Computed values

crystal, case, method, remark, result
Si(100)(2×1) with two F atoms per dimer (one on each Si), "etch step (*Si)2(*SiF)SiF + CF3(g) → (*Si)(*SiF)SiF(CF3) + *Si• (CF3• breaking the Si-Si back bond), computational cell spanning 1.18 nm² in the surface plane", HSE06-D3(BJ)//r²SCAN+rVV10, "its k-points omit Γ, so the gap may be too wide", "theoretical gap of the thin slab with its surface states (before the step) 1.88 eV; highest occupied level of the slab (before the step, relative to vacuum) -7.13 eV; lowest unoccupied level of the slab (before the step, relative to vacuum) -5.25 eV; theoretical gap of the thin slab with its surface states (at the transition state) 1.50 eV; theoretical gap of the thin slab with its surface states (with the products adsorbed) 0.86 eV"
α-cristobalite SiO₂(101) slab with 4.9 single Si–OH groups per square nanometer of surface, "reaction O-Sn(iPr)(NMe2)2* + NH3 → O-Sn(iPr)(NH2)(NMe2)* + HNMe2 (co-reactant's ligand exchange; following O-H* + Sn(iPr)(NMe2)3 → O-Sn(iPr)(NMe2)2* + HNMe2; the grafted Sn is bonded to one O of the surface), calculated in a cell of 1.63 square nanometers", r²SCAN+rVV10, the saddle covers only part of the step, theoretical gap of the thin slab with its surface states (at the transition state) 2.94 eV